| crystal | case | method | remark | switching barrier [meV per 8-atom cell] |
|---|---|---|---|---|
| single layer of NbOI2-type NbOCl2 | biaxial strain ε = +2%, uniform polarization switching, fixed cell | r2SCAN | not checked against measurements | 98.44 |